Task: estimate the r2SCAN result for S substitution for Ni at the (011) TB in MnP-type NiSi (one solute atom per 0.66 nm²) (remark: not checked against measurements).
Answer: ΔE_seg for the lowest-energy segregation site, bulk NiSi substitutional reference (negative = attractive) -0.33 eV